Computed values

loss of a C atom from CH2CC* to the Ru(0001) surface, leaving CH2C* + C* by optB88-vdW//rev-vdW-DF2 (remark: not checked against measurements) -> energy of reaction with all species adsorbed separately -0.57 eV